DFT results

formula, system, functional, remark, tantalum–hydrogen bond length [Å], d_min(Ta–N) [Å], largest bonded Ta–N distance [Å]
"uncovered, distorted (100) face of TaN in its cubic phase", "surface Ta atom (bonded to H and 5 N; 0.5 Å below the adsorbate-free surface's top heavy atom) beside reacted HI (split into I (on Ta) and H (on Ta)), adsorption density 0.65 nm⁻²", r2SCAN+rVV10, "the thin slab distorts; the surface is metastable, as it has a lower form; other products may be lower", 1.78, 2.11, 2.36